rock-salt zinc monoxide, uniaxially strained by -1.5% along [111] / rigid-ion Morse (force field) / strain energy 1.935 meV/atom / stress along the uniaxial loading direction (positive for tension) -4.527 GPa
MnNi2 (P21/m), +3% uniaxial strain along [100] / MEAM (force field) / strain energy 5.626 meV/atom / stress along the uniaxial loading direction (positive for tension) 4.990 GPa
ordered In0.625Ga0.375Se0.875S0.125 (P3m1), (0001) biaxial strain, ε∥ = +2.4%, ε⊥ = 0 / rev-vdW-DF2 / strain energy 8.097 meV/atom / average in-plane stress (tensile positive) 1.925 GPa
Al2NiRu4W (R-3m), (10-10) biaxial strain, ε = -2.4% / DFT-r2SCAN (remark: doubtful) / strain energy 24.26 meV/atom